Computed values

Q: What does r2SCAN+rVV10 give for a surface O atom (bonded to 3 Y, and to Ti of the adsorbate; 1.0 Å below the adsorbate-free surface's top heavy atom) beside the adsorbed product of the step O-H* + TiCl4 → O-TiCl3* + HCl on surface-hydroxylated bixbyite-structured Y2O3(111) bearing 3.1 bridge-bonded OH per nm² (θ = 0.52 nm⁻²) (remark: the product may have lower forms)?
A: The smallest bond length d(O–Y) is 2.40 Å, the maximum bond distance r_max(O–Y) is 2.58 Å and the surface–adsorbate O–Ti bond length is 1.86 Å.